Calculated properties

| Compound | System | Functional | Remark | Result |
|---|---|---|---|---|
| Si dangling bond back-bonded to three Si atoms near the HfO2/Si(001) interface | 0.6 Å into the Si from interface 1, the upper (001) face of Si against HfO2, total charge 0, reaction: Si-H → bare Si + H on a nearby anion | HISS + transition-state theory with a kT/h prefactor | one path at one site in one model; the same calculation in HSE06 missed its lab check | log10 of the zero-point-corrected forward rate per second (at 125 °C) -0.4; log10 of the zero-point-corrected forward rate per second (at 400 °C) 5.3 |
| dangling bond on an O bonded to a single Si, near the interface of SiO2 on Si(110) | 5.7 Å into the amorphous SiO2 from interface 1, total charge 0, reaction: O-H + H′2 → O-H′ + HH′ | RPBE + transition-state theory with a kT/h prefactor | one path at one site in one model; the same calculation in HSE06 missed its lab check | log10 of the zero-point-corrected forward rate per second (at 125 °C) -20.2; log10 of the zero-point-corrected forward rate per second (at 400 °C) -6.4; log10 of the zero-point-corrected reverse rate per second (at 125 °C) -20.2; log10 of the zero-point-corrected reverse rate per second (at 400 °C) -6.4 |
| a regular Al-O bond near the interface of SiO2 on the polar faces of Al0.25Ga0.75N | 0.1 Å into the amorphous SiO2 from interface 1, the metal face, (0001), of Al0.25Ga0.75N against SiO2, total charge 0, reaction: Al-O + H2 → Al-H + H-O | RPBE + transition-state theory with a kT/h prefactor | one path at one site in one model; the reactants have a lower arrangement; not checked against measurements | log10 of the zero-point-corrected forward rate per second (at 125 °C) 6.1; log10 of the zero-point-corrected forward rate per second (at 400 °C) 9.1 |
| non-defective Hf-O bond near the HfO2-on-GaAs(110) interface | 1.8 Å into the amorphous HfO2 from interface 1, the upper (110) face of GaAs against HfO2, total charge 0, reaction: Hf-O + H2 → Hf-H + H-O | HISS + transition-state theory with a kT/h prefactor | one path at one site in one model; the reactants have a lower arrangement; not checked against measurements | log10 of the zero-point-corrected forward rate per second (at 125 °C) -0.2; log10 of the zero-point-corrected forward rate per second (at 400 °C) 5.4 |
| O vacancy near the interface of monoclinic-phase HfO2(001) on an amorphous SiO2 layer | 2.2 Å into the amorphous SiO2 from interface 1, total charge 0, reaction: among the atoms of Si-Si + NH3, a step that breaks Si-Si and N-H and forms Hf-O, Hf-N, Hf-O, Si-O and Si-H | HISS + transition-state theory with a kT/h prefactor | one path at one site in one model; a more direct path may be much lower; not checked against measurements | log10 of the zero-point-corrected forward rate per second (at 125 °C) 2.9; log10 of the zero-point-corrected forward rate per second (at 400 °C) 7.2; log10 of the zero-point-corrected reverse rate per second (at 125 °C) -30.9; log10 of the zero-point-corrected reverse rate per second (at 400 °C) -12.8 |
| near-interface oxygen vacancy in a-HfO2/a-Al2O3 | 0.1 Å into the amorphous Al2O3 from interface 1, total charge 0, reaction: the O vacancy + H2 → 2 H on its cations | HISS + transition-state theory with a kT/h prefactor | one path at one site in one model; the vacancy has moved by the start; more than one step, with one saddle converged; a lower spin state wasn't relaxed; not checked against measurements | log10 of the zero-point-corrected forward rate per second (at 125 °C) -0.5; log10 of the zero-point-corrected forward rate per second (at 400 °C) 5.2 |
| Ge dangling-bond centre with two Ge and one Si neighbours near the interface of SiO2 and relaxed Si0.25Ge0.75(001) | 0.5 Å into the Si0.25Ge0.75 from interface 2, total charge +1, reaction: Ge-H → bare Ge + H in a nearby bond | r2SCAN + transition-state theory with a kT/h prefactor | one path at one site in one model; more than one step, with one saddle converged; a carrier stays in the bands, so the reacting atoms have another charge; the same calculation in HSE06 missed its lab check | log10 of the zero-point-corrected forward rate per second (at 125 °C) -12.2; log10 of the zero-point-corrected forward rate per second (at 400 °C) -1.7; log10 of the zero-point-corrected reverse rate per second (at 125 °C) 4.8; log10 of the zero-point-corrected reverse rate per second (at 400 °C) 8.3 |
| Ge dangling bond with mixed back-bonding (two Si, one Ge) near SiO2-covered relaxed Si0.5Ge0.5(001) | 0.9 Å into the Si0.5Ge0.5 from interface 1, total charge 0, reaction: Ge-H + H2O → Ge-OH + H2 | RPBE + transition-state theory with a kT/h prefactor | one path at one site in one model; not checked against measurements | log10 of the zero-point-corrected forward rate per second (at 125 °C) -11.9; log10 of the zero-point-corrected forward rate per second (at 400 °C) -1.5; log10 of the zero-point-corrected reverse rate per second (at 125 °C) 3.5; log10 of the zero-point-corrected reverse rate per second (at 400 °C) 7.6 |
| regular Si-N bond near the interface of Si3N4 on the polar faces of Al0.25Ga0.75N | 1.1 Å into the amorphous Si3N4 from interface 2, the N face, (000-1), of Al0.25Ga0.75N against Si3N4, total charge 0, reaction: Si-N + H2 → Si-H + H-N | r2SCAN+rVV10 + transition-state theory with a kT/h prefactor | one path at one site in one model; the bonds that change differ from those named; not checked against measurements | log10 of the zero-point-corrected forward rate per second (at 125 °C) -18.0; log10 of the zero-point-corrected forward rate per second (at 400 °C) -5.2; log10 of the zero-point-corrected reverse rate per second (at 125 °C) -13.2; log10 of the zero-point-corrected reverse rate per second (at 400 °C) -2.3 |
| near-interface Ga dangling bond backed by three N, HfO2 on GaN(0001) | 0.7 Å into the GaN from interface 1, the Ga face, (0001), of GaN against HfO2, total charge 0, reaction: Ga• + HF → Ga-F + H | HSE06 + transition-state theory with a kT/h prefactor | one path at one site in one model; the released atom ends up bonded, not free; not checked against measurements | log10 of the zero-point-corrected forward rate per second (at 125 °C) 4.8; log10 of the zero-point-corrected forward rate per second (at 400 °C) 8.4 |
| Si3≡C• dangling bond near the SiO2/4H-SiC polar-face interfaces, model 3 | 0.7 Å into the 4H-SiC from interface 2, the C face, (000-1), of 4H-SiC against SiO2, total charge 0, reaction: C• + H2 → C-H + H | HSE06 + transition-state theory with a kT/h prefactor | one path at one site in one model; this method missed its lab check | log10 of the zero-point-corrected forward rate per second (at 125 °C) 10.8; log10 of the zero-point-corrected forward rate per second (at 400 °C) 11.9 |
| In dangling bond (back-bonded to two P and one O) near the Al2O3/In-terminated InP(001) interface | 0.5 Å into the InP from interface 1, the upper cation-terminated (001) face of InP against Al2O3, total charge 0, reaction: In• + HCl → In-Cl + H | r2SCAN + transition-state theory with a kT/h prefactor | one path at one site in one model; the released atom ends up bonded, not free; a higher saddle may be missing; not checked against measurements | log10 of the zero-point-corrected forward rate per second (at 125 °C) 5.6; log10 of the zero-point-corrected forward rate per second (at 400 °C) 8.8 |